Calculated properties

A sheet of Sn3GeC4 was studied in PET-OMat-S (machine-learned potential) (remark: doubtful: the cell and its end members may not have kept one structure), where its enthalpy of mixing from the two-dimensional end members GeC and SnC of the same structure type equals 31.74 meV atom⁻¹.